First-principles data

[r2SCAN+U shifted to the HSE06 gap] rubidium magnesium chromium fluoride (Rb2MgCrF6) (space group I4/mmm, no. 139): refractive index for 589 nm light polarised normal to the c axis = 1.48, RI at 589 nm (along c) = 1.47
[r²SCAN] Y2Pd2In (space group P4/mbm), neutral In vacancy, In-rich (remark: ends as Pd on In's site beside a vacancy of Pd): formation energy = 2.0 eV